At the DFT-PBE level, Co4Cu3Al7 (P3m1) (+1.6% uniaxial strain along [11-20]) shows a volume of 13.3 Å³/atom.

According to RPBE, WCrO4 (Cmmm) (+0.5% uniaxial strain along [001]) has a largest spin moment on one atom of 2.646 μB.

According to HSEsol, LiErSe2 (R-3m, #166) (ε_biax = +2.4% in the (0001) plane, all other strains zero) has a largest spin moment on one atom of 3.000 μB.

According to GFN1-xTB (tight binding), Ti4CN3 (P4/mmm, #123) (+2% axial strain in the [001] direction) has a volume of 9.4 Å³/atom.